DFT results

CH3O on Cp-precovered Ir(111) (1.9 Cp/nm²), supercell area of 1.61 nm²; optB88-vdW//rev-vdW-DF2 (remark: the same calculation in rev-vdW-DF2 missed its lab check on clean surfaces; the layer has a lower arrangement that the search missed; the clean surface's cell may differ in width); change in adsorption energy from the clean surface (positive if weaker): -0.08 eV
CH3 adsorbed on Mo(321) precovered with 2.4 (Cp) per nm², 1.67 nm² cell; rev-vdW-DF2 (remark: this method missed its lab check on clean surfaces; the layer has a lower arrangement that the search missed; the clean surface was searched harder than the layer; the clean surface's cell may differ in width); change in adsorption energy from the clean surface (positive if weaker): 0.42 eV
Al(CH3)2Cl on CO-covered, Al-terminated RuAl(100) (CO coverage 11.2 nm⁻²), supercell area of 1.07 nm²; rev-vdW-DF2 (remark: this method missed its lab check on clean surfaces; it binds differently on the clean surface); change in adsorption energy from the clean surface (positive if weaker): 1.47 eV
SiH2Cl_ad on the Si termination of tetragonal MoSi2(112) already bearing F adatoms at an areal density of 16.9 nm⁻², supercell area of 1.24 nm²; optB88-vdW//rev-vdW-DF2 (remark: the same calculation in rev-vdW-DF2 missed its lab check on clean surfaces; the surface itself rearranges; the layer rearranges into a higher form than its reference, and a lower one may exist; an adsorbed state may be short-lived; the layer has a lower arrangement that the search missed; may include a further rebuilding of the surface); change in adsorption energy from the clean surface (positive if weaker): 1.48 eV
Rh(CH2CHCH2)3* on CH2CHCH2-precovered Rh(111), 3.2 CH2CHCH2 nm⁻², supercell area of 1.57 nm²; RPBE//rev-vdW-DF2 (remark: the same calculation in rev-vdW-DF2 missed its lab check on clean surfaces; it may split as it lands; it binds differently on the clean surface); change in adsorption energy from the clean surface (positive if weaker): -0.17 eV
SiH4 on the Si-terminated (111) surface of CoSi2 precovered with 5.4 Co/nm², supercell area of 1.12 nm²; optB88-vdW//rev-vdW-DF2 (remark: the same calculation in rev-vdW-DF2 missed its lab check on clean surfaces; an adsorbed state may be short-lived; it may split as it lands; it binds differently on the clean surface); change in adsorption energy from the clean surface (positive if weaker): -1.41 eV
SiH4 adsorbed on Si-terminated TaSi2(10-12) precovered with 7.9 CH3O per nm², 1.53 nm² cell; RPBE//rev-vdW-DF2 (remark: the same calculation in rev-vdW-DF2 missed its lab check on clean surfaces; the surface itself rearranges; the layer rearranges into a lower form than its reference; an adsorbed state may be short-lived; it may split as it lands; the layer has a lower arrangement that the search missed; the search may have missed a lower arrangement of the layer; may include a further rebuilding of the surface; the clean surface was searched harder than the layer; it binds differently on the clean surface); change in adsorption energy from the clean surface (positive if weaker): 0.31 eV
atomic I adsorbed on Co/Si-terminated CoSi(100) precovered with 1.9 (EtCp) per nm², supercell area of 1.56 nm²; RPBE//rev-vdW-DF2 (remark: the same calculation in rev-vdW-DF2 missed its lab check on clean surfaces; the clean surface's cell may differ in width); change in adsorption energy from the clean surface (positive if weaker): 0.10 eV